Simulation summary

| compound | space group | case | method | remark | result |
|---|---|---|---|---|---|
| Pt2GeSi(100) surface | Pmma | film 9.9 angstroms in thickness | revPBE | - | density of states within about 0.2 eV of the Fermi level 0.183 states/eV per atom |
| MgPb | - | (100) film, about 11 Å thick (on the ordered crystal's own axes), with Li for the outermost Mg | DFT-PBEsol | - | density of states within about 0.2 eV of the Fermi level 0.524 states/eV per atom |
| RuGe2 | - | (111) film, about 14 Å thick, with Ag for the outermost Ge | DFT-PBEsol | - | density of states within about 0.2 eV of the Fermi level 0.454 states/eV per atom |
| NbMnB2 | Amm2 | (010) surface, 4.8 Å film | DFT-PBE | - | density of states within about 0.2 eV of the Fermi level 0.753 states/eV per atom; spin polarisation near the Fermi level -8.36 %; largest spin moment on one atom 2.638 μB |
| Nb | - | slab model of the (110) surface, ~9 Å thick, outermost Nb replaced by W | DFT-PBEsol | - | density of states within about 0.2 eV of the Fermi level 0.869 states/eV per atom |
| Heusler ZrCo2Sn(110) surface | - | film 6.6 angstroms in thickness | r2SCAN+rVV10 | - | density of states within about 0.2 eV of the Fermi level 0.613 states/eV per atom; spin polarisation near the Fermi level -16.91 %; largest spin moment on one atom 1.213 μB |
| NiCuAl3(11-20) surface | P3m1 | film 8.1 angstroms in thickness | DFT-PBE | - | density of states within about 0.2 eV of the Fermi level 0.328 states/eV per atom |
| Ru | Fm-3m | (111) surface, 8.7 Å film | RPBE | - | density of states within about 0.2 eV of the Fermi level 1.637 states/eV per atom |
| Au | Im-3m | (111) surface, 3.7 Å film | WC | - | density of states within about 0.2 eV of the Fermi level 0.408 states/eV per atom |
| alpha-Sc(0001) surface | - | film 7.6 angstroms in thickness | DFT-PBEsol | - | density of states within about 0.2 eV of the Fermi level 2.595 states/eV per atom |
| AgAl(100) surface | P2/m | film 8.6 angstroms in thickness | DFT-PBE | - | density of states within about 0.2 eV of the Fermi level 0.408 states/eV per atom |
| EuMnO2 | R-3m | - | WC | not the ground state; doubtful | density of states within about 0.2 eV of the Fermi level 0.454 states/eV per atom; mean Fermi velocity 1.105 10⁵ m/s; spin polarisation near the Fermi level 99.78 %; largest spin moment on one atom 6.549 μB |